perovskite YTiO3 by r2SCAN+U -> conduction-band effective mass along c 2.0 m₀, electron effective mass along [100] 3.6 m₀, m_e*[010] 4.9 m₀
rhombohedral CaBi2MnO6 [R3, No. 146] by r2SCAN+U -> effective mass of conduction electrons within the a–b plane 1.2 m₀, conduction-band effective mass along c 1.5 m₀
Gd5As2O10Cl [C2/m] by DFT (r2SCAN) -> m_e*[010] 1.6 m₀, electron mass 16° off the ab-plane normal 1.9 m₀, effective electron mass at 16° to the a direction 7.7 m₀
Fr2SnCl4 [I4/mmm] by r2SCAN+rVV10 -> effective mass of conduction electrons within the a–b plane 0.24 m₀, conduction-band effective mass along c 4.6 m₀
monoclinic Ag2PdPt3S8 [P2/m, No. 10] by DFT (r2SCAN) -> electron effective mass at 12° from [101] 0.25 m₀, m_e*[010] 0.45 m₀, electron effective mass at 7° from [10−1] 0.89 m₀
Cs2Sc2TeSe3 [P3m1] by r2SCAN+rVV10 -> effective mass of conduction electrons within the a–b plane 0.58 m₀, conduction-band effective mass along c 0.91 m₀
orthorhombic CuHgSCl [Pbam, No. 55] by r2SCAN+rVV10 -> m_e*[010] 0.24 m₀, electron effective mass along [100] 0.32 m₀, conduction-band effective mass along c 0.52 m₀
monoclinic CaBiGaO5 [C2/c, No. 15] by DFT (r2SCAN) -> effective electron mass at 8° to the a direction 0.38 m₀, m_e*[010] 0.39 m₀, electron mass 8° off the ab-plane normal 0.44 m₀
orthorhombic NaInOS [Pmc21, No. 26] by DFT (r2SCAN) -> electron effective mass along [100] 0.28 m₀, conduction-band effective mass along c 0.34 m₀, m_e*[010] 0.36 m₀
triclinic Ac4Co3FeO12 [P-1, No. 2] by r2SCAN+U -> conduction-band effective mass along c 0.42 m₀, electron effective mass along [100] 1.8 m₀, m_e*[010] 2.1 m₀
orthorhombic S2O6I2F2 [P212121, No. 19] by r2SCAN+rVV10 -> conduction-band effective mass along c 5.3 m₀, m_e*[010] 5.5 m₀, electron effective mass along [100] 12 m₀
Cs3KZn2Br8 [P-3m1] by r2SCAN+rVV10 -> effective mass of conduction electrons within the a–b plane 0.36 m₀, conduction-band effective mass along c 0.39 m₀